A surface Al atom (bonded to 5 O; 1.4 Å below the adsorbate-free surface's top heavy atom) beside intact adsorbed BBr3 on hydroxyl-terminated α-Al2O3(0001) at a bridging OH coverage of 15.3 nm⁻² (coverage 0.73 per nm²) was studied in r2SCAN ΔSCF on r2SCAN+rVV10 geometries (remark: its lab check passed, but had no case like this; a bond of the surface opens), where its XPS chemical shift of Al 2p3/2 from the substrate component equals 0.45 eV, its Al 2p3/2 XPS shift due to initial-state effects, measured from the substrate's own peak equals 0.29 eV and its final-state contribution to the Al 2p3/2 core-level shift relative to the substrate peak equals 0.16 eV.